Calculated properties

Interstitial F in W (Im-3m) (most stable site, F next to 4 W) was studied in r²SCAN, where its lowest of the three local vibrational mode energies of F (host atoms fixed) equals 49 meV, its F LVM energy (middle of 3 modes, fixed host) equals 73 meV and its energy of the highest of the three local vibrational modes of F in a frozen host lattice equals 73 meV.

Within scalar-relativistic CCSD(T), the titanium–manganese neutral-atom pair in isolation (lowest state found, referenced to the free atoms) (remark: not checked against measurements) is found to have an interaction energy at a separation of 0.25 Å of 6364.3 eV, an interaction energy at a separation of 0.3 Å of 4078.9 eV, an interaction energy at a separation of 0.35 Å of 2729.6 eV, an interaction energy at a separation of 0.4 Å of 1908.9 eV, an interaction energy at a separation of 0.45 Å of 1389.2 eV and an interaction energy at a separation of 0.5 Å of 1030.7 eV.

gas-phase NH₂⁺ formation via e⁻ + SeBr(NH₂) → SeBr + NH₂⁺ + 2e⁻ was studied in CCSD(T)//ωB97X-D3(BJ) (remark: not checked against measurements), where its reaction threshold energy from thermochemistry at 0 K equals 13.64 eV.

Within r2SCAN+rVV10, a neutral S atom on Si's site in Cl/Si(001)-(2×1) (2.36 nm² surface cell) (remark: this method missed its lab check; includes a rearrangement of the surface; other bonds change too) is found to have an E_seg, 9th → 1st (outermost) layer (negative if favorable) of -1.40 eV.

An O atom (neighbours Zn at 1.96 Å (which has 4 O), Zn at 1.99 Å (4 O), In at 2.05 Å (5 O); 3.53 Å from the defect) at an O vacancy (charge 0; the missing O was bonded to 2 In and 1 Ga; nearest metals Ga at 1.5 Å, In at 1.8 Å, Zn at 3.2 Å, In at 3.3 Å and Zn at 3.4 Å) in amorphous oxide with a metal composition of In:Ga:Zn = 5:1:6 (broadening = 1 eV, energy calibrated to expt. ZnO peak) was studied in r2SCAN with half a core hole (remark: such values missed their lab check; a learned potential made the glass; includes a lasting rearrangement of the glass), where its O K-edge absorption onset at a cross section of 0.25 Mb equals 530.97 eV, its O K-edge XAS centroid (528–548 eV) equals 538.39 eV, its O K-edge XANES peak energy (peak 1 of 5) equals 533.6 eV, its O K-edge XAS peak position (peak 2 of 5) equals 535.9 eV, its oxygen K-edge NEXAFS peak position (3rd peak out of 5) equals 539.7 eV and its position of the 4th of 5 absorption peaks at the O K edge equals 542.3 eV.

the aqueous species MoO₂(C₄H₃O₆)(OH)(H₂O)²⁻ (distorted octahedral, singlet, ligand bound by 1 alcohol O and 1 carboxyl O, protonated at alcohol O; ligand, in any protonation state: L-tartrate) was studied in ωB97M-V/SMD//B3LYP-D4 with no outer waters, where its highest occupied orbital eigenvalue εH equals -9.681 eV, its LUMO energy level (E_LUMO, potentially a diffuse state) equals 0.411 eV, its continuum solvation energy equals -751.7 kJ mol⁻¹ and its total dipole moment (COM origin) equals 11.38 D.

CpH adsorbed on Ni-terminated δ-Ni2Si(100) (axes b < a < c) was studied in r2SCAN+rVV10//rev-vdW-DF2 (remark: the same calculation in rev-vdW-DF2 missed its lab check on binding energies), where its harmonic free energy of adsorption at 10 Pa and 200 °C equals -1.04 eV, its harmonic free energy of adsorption at 10 Pa and 300 °C equals -0.76 eV and its harmonic free energy of adsorption at 10 Pa and 400 °C equals -0.49 eV.

the formation of the [SnCl(OH)₄(H₂O)]⁻ anion by H⁺ release from aqueous [SnCl(OH)₃(H₂O)₂] was studied in DLPNO-CCSD(T)/CBS//B3LYP-D4 plus ωB97M-V/SMD solvation with no outer waters and a literature proton hydration energy (remark: the same calculation in ωB97M-V/SMD missed its lab check; the method's mean absolute error on like measurements is 4.4 log units), where its −log Ka at 25 °C equals 5.3.

the Ag_Ti defect 4.7 Å beneath the Si-terminated (111) surface of C54-TiSi₂ (indices refer to a cell with a < b < c) was studied in r2SCAN+rVV10 on rescaled rev-vdW-DF2 geometries (remark: the same calculation in rev-vdW-DF2 missed its lab check on pure metals; the clean surface is partly reconstructed), where its Ag_Ti defect formation energy with chemical potentials from solid Ag and solid Ti equals 3.74 eV.

Within HSE06 ΔSCF on r2SCAN geometries, a Zn atom (neighbours O at 1.94, 2.04 and 2.10 Å; H at 1.66 Å; nearest metal Ga at 3.00 Å; 1.59 Å from the defect) at an O vacancy holding one H (charge -1; as H on metal; the missing O was bonded to 2 In and 2 Zn; nearest metals Zn at 1.6 Å, Zn at 2.2 Å, In at 2.3 Å, In at 2.6 Å and Zn at 3.1 Å) in amorphous InGaZnO4 (remark: not checked against measurements; a learned potential made the glass; it may ionize in a larger cell; metals trap two of the electrons, and in HSE06 such forms are almost never as stable as charge +1; includes a lasting rearrangement of the glass; without the cell's charged background, about 0.2 eV higher per unit of positive charge) is found to have a Zn 2p binding energy relative to the average for zinc in the defect-free film of 0.53 eV.

Within r²SCAN, monoclinic Ta₂Te₃ (#12) (r2SCAN-relaxed structure, b < c < a) (remark: without dispersion, so weakly bound layers or chains may lie too far apart) is found to have a ratio λ/⟨σ⟩ of mean free path to direction-averaged conductivity (constant λ) of 57.3 ×10⁻¹⁶ Ω m².

A carbon-on-zirconium substitution in monoclinic ZrO₂ (neutral, off-site C, vacancy–interstitial-like, defect concentration 1×10²⁰ cm⁻³) was studied in HSE06 (partly with r2SCAN force constants) + T-matrix and Boltzmann transport (remark: the same calculation in r2SCAN missed its lab check; the host's anharmonic force constants fit less well than usual), where its mean defect scattering rate of 1.5 THz phonons equals 8.3 ns⁻¹, its mean defect scattering rate of 2 THz phonons equals 28 ns⁻¹, its mean defect scattering rate of 3 THz phonons equals 120 ns⁻¹, its mean defect scattering rate of 4 THz phonons equals 170 ns⁻¹, its mean defect scattering rate of 6 THz phonons equals 210 ns⁻¹ and its mean defect scattering rate of 8 THz phonons equals 220 ns⁻¹.

Within r2SCAN+rVV10, Mg and Si co-doped wurtzite GaN (8.33% and 8.33% of cation sites, respectively) (zero stress, one Ga₄₀Mg₄Si₄N₄₈ special quasirandom structure (SQS)) is found to have a (Z*11 + Z*22)/2 of N, mean, with axis 3 along c of -2.61 e and a mean c-axis Born effective charge of N of -2.74 e.

the Si–C cleavage reaction of Si(OH)₃-C(SiH₃)₃ (a cluster modeling SiC or SiCO) with HF in water (1 M etchant, 3 more waters treated explicitly, associative channel) was studied in LC-ωPBE-D3(BJ)/SMD//B3LYP-D4 (remark: this method missed its lab check; the change with temperature is unreliable; rough, as its top isn't a saddle), where its log10 of the pseudo-first-order Eyring rate constant per bond in s⁻¹ at 80 °C and 1 mol/L etchant equals -6.7.

A Zn atom (in C2H5Zn; bonded to C, and to 3 O of the surface) of the adsorbed product of the step O-H* + ZnEt2 → O-ZnEt* + C2H6 on hydroxylated α-Al2O3(0001), with 15.3 bridging OH per nm² (coverage 0.73 per nm²) was studied in r2SCAN ΔSCF on r2SCAN+rVV10 geometries (remark: its lab check passed, but had no case like this; its calibration, in a metal, may not carry over; the product may have lower forms), where its BE(Zn 2p3/2) relative to E_vac of the surface prior to adsorption (single-line experimental calibration) equals 1025.62 eV.

Within PBEsol, a niobium adatom on ruthenium (0001) (no chemical reaction with the support) (remark: the same calculation in r2SCAN+rVV10 missed its lab check; the program warned about an electronic state) is found to have an energy required to remove the adatom from the surface to vacuum as a free atom of 7.65 eV.

ClF₃ adsorbed on a bare anatase TiO₂(101) slab (coverage 0.86 per nm², reacted: split into F2Cl (on O) and F (on Ti), 1 Cl-F bond opened) was studied in r2SCAN+rVV10 (remark: not checked against measurements; other products may be lower), where its adsorption energy of the reacted state relative to the gas-phase molecule (negative if exothermic) equals -1.39 eV.

cyclo[C(CCH)CHCH(O)CHCHCH](ads) + O(ads) → cyclo[C(CC)CHCH(O)CHCHCH](ads) + OH(ads) on Mo(111) was studied in harmonic transition-state theory on RPBE//rev-vdW-DF2, where its log10 k_fwd (s⁻¹ per site, unit coverages) at 200 °C equals 3.5, its log10 k_fwd (s⁻¹ per site, unit coverages) at 300 °C equals 5.2, its log10 k_fwd (s⁻¹ per site, unit coverages) at 400 °C equals 6.4 and its log10 of the site-normalized backward rate constant in s⁻¹ at unit coverages, 300 °C equals 3.0.

Within r2SCAN+rVV10, a free-standing HfO₂ slab (parent phase: polar orthorhombic Pca21, orientation: (011), cation layers: 4) (bulk P ∥ c, 1×2 cell, 1 × (O²⁻ addition at the +P face, O²⁻ removal at the −P face) per 74 Å² cell, ±P as cut) (remark: not checked against measurements; the film left that phase as it relaxed, and what it became depends on the search) is found to have a mean M–(μ_2-O) bond distance on the face with negative bound charge of 2.04 Å, an average net Bader charge of O with 2 cation neighbors at the P− surface of -1.33 e, a mean M–(μ_3-O) bond distance on the face with negative bound charge of 2.12 Å and an average net Bader charge of O with 3 cation neighbors at the P− surface of -1.31 e.

gaseous ZrCl2Br⁻ (singlet, anion of: bromodichlorozirconium) was studied in ωB97X-D3(BJ) (remark: a ground state's spin is unsure), where its mode 1 harmonic frequency (6 modes sorted low to high) equals 38 cm^-1, its mode 2 harmonic frequency (6 modes sorted low to high) equals 67 cm^-1, its mode 3 harmonic frequency (6 modes sorted low to high) equals 75 cm^-1, its mode 4 harmonic frequency (6 modes sorted low to high) equals 223 cm^-1, its mode 5 harmonic frequency (6 modes sorted low to high) equals 335 cm^-1 and its mode 6 harmonic frequency (6 modes sorted low to high) equals 346 cm^-1.

Within ωB97M-V//ωB97X-D3(BJ), the gas-phase unimolecular decomposition of the CoCl₂(PH₃) cation to the CoCl₂ cation and neutral PH₃ (remark: not checked against measurements; a ground state's spin is unsure) is found to have a fragmentation energy at 0 K of 2.10 eV.

Within HSE06, free-standing 2H-WS₂ monolayer with an adsorbed Ag atom (remark: such values missed their lab check) is found to have a (0/1+) thermodynamic transition level above the valence band edge of 1.19 eV, a (0/1+) thermodynamic transition level below the conduction band edge of 1.17 eV, a vacuum-referenced (+1/0) charge transition level of -4.92 eV, a (1−/0) thermodynamic transition level above the valence band edge of 2.63 eV, a (1−/0) thermodynamic transition level below the conduction band edge of -0.27 eV and a vacuum-referenced (0/-1) charge transition level of -3.48 eV.

The adsorbed product of the step N-H* + AlMe2(OiPr) → N-AlMe(OiPr)* + CH4 on AlN(101̄0) surface with every topmost Al capped by one NH₂ and every topmost N by one H (adsorbate coverage of 1.08 per nm²) was studied in r2SCAN on r2SCAN+rVV10 geometries (remark: the product may have lower forms), where its vacuum-level shift upon adsorption (vs. the adsorbate-free surface) equals -0.04 eV.

cleavage of Rh(CH₂CHCH₂)₂(CH₂CCH₂)* into Rh(CH₂CHCH₂)₂* and CH₂CCH₂* on MnP-type RhSi(011) terminated by Si (axis convention b < a < c) was studied in rev-vdW-DF2 (remark: this method puts whole depositions too far uphill), where its surface reaction energy ΔE, each adsorbate in its own cell equals -0.63 eV.

Within ωB97M-V/SMD//B3LYP-D4, the reaction of the NH₂O⁻ anion with SiF₃–OSi(OH)₃ (model compound for SiO₂) that cleaves the Si–O linkage in water (1 M etchant, 3 more waters treated explicitly, associative channel) (remark: this method missed its lab check) is found to have an electronic energy of the pre-reaction complex with respect to the separated reactants of -110.7 kJ mol⁻¹, an electronic energy of the first transition structure (Si–O formation accompanied by H transfer) measured from the reactants at infinite separation of -109.3 kJ mol⁻¹, an electronic energy change from the separated reactants to the first intermediate (adduct) of -167.2 kJ mol⁻¹, an electronic energy of transition state 2, where the silicon–oxygen bond forms, relative to infinitely separated reactants of -139.5 kJ mol⁻¹, an E_elec rel. to isolated reactants (2nd intermediate, adduct) of -156.2 kJ mol⁻¹ and a relative electronic energy of TS3 (H transfer, separated reactants set to zero) of -149.9 kJ mol⁻¹.

Within r2SCAN ΔSCF, an oxygen vacancy adjacent to interstitial hydrogen in alpha-quartz SiO₂ (charge +1, atom: Si with 1 H at 1.47 Å and 3 O at 1.62 Å, 1.5 Å from the defect) (remark: such values missed their lab check; the frozen core may make Si's shifts 10 to 20% too large) is found to have a Si 2p core-level shift relative to the perfect crystal of -0.03 eV, an initial-state contribution to the Si 2p core-level shift relative to the perfect crystal of 0.05 eV and a final-state relaxation contribution to the Si 2p BE shift from the perfect-lattice value of -0.08 eV.

Within HSE06+rVV10 on r2SCAN+rVV10 geometries, In adatom on free-standing single-layer 1T-PtSe₂ with a V_Pt monovacancy (remark: not checked against measurements; may not be converged; a trap on the path costs more to leave; from below, a trap on the path costs more to leave; leaving the opening costs more) is found to have an out-of-plane diffusion barrier across the sheet from the top side, from the landing site of 0.32 eV and an Eb(bottom→top) through the sheet, referenced to the landing site of 0.95 eV.

Within optB86b-vdW, an antiparallel bilayer of WSe2 in AbA CbC stacking (site letters run upward through the stack, cations lowercase and anions uppercase) (remark: not checked against measurements) is found to have a wavenumber of the rigid-layer shear mode of 9.9 cm^-1 and an ω_LBM (rigid layers) of 23.0 cm^-1.

Within CCSD(T)//ωB97X-D3(BJ), the gas-phase EI fragmentation pathway PbOCl + e⁻ → PbO + Cl⁺ + 2e⁻ (remark: not checked against measurements) is found to have a reaction threshold energy from thermochemistry at 0 K of 14.54 eV.

Within BEEF-vdW on rev-vdW-DF2 geometries, an ordered monolayer of the sulfonic acid C4H10O3S (R-SO3H → RSO3* + ½ H2, R = butyl) on bare Cu(111) surface (remark: this kind of calculation missed its lab check) is found to have a coverage Γ of lowest E per molecule (tested at 3.64, 4.55 and 5.21) of 4.55 molecules/nm².

cubic Ir (#225) (under [100] uniaxial tensile stress) was studied in PBEsol (remark: past the first instability in r2SCAN), where its true tensile stress σ at ε = 27.5% equals 52.9 GPa, its true tensile stress σ at ε = 30% equals 52.3 GPa and its true tensile stress σ at ε = 32.5% equals 51.1 GPa.

an O vacancy with added SH near the interface of amorphous HfO₂ on amorphous In₂O₃ (d_int = 0.6 Å (in a-In₂O₃, from interface #1)) was studied in HISS (remark: one site in one model; one charge is only metastable; the glass itself may hold the carrier; the passivant doesn't stay bonded at the defect; includes a wider rearrangement of the stack; the same calculation in HSE06 missed its lab check), where its (+3/+2) charge transition level above the VBM of amorphous In₂O₃ equals 3.59 eV.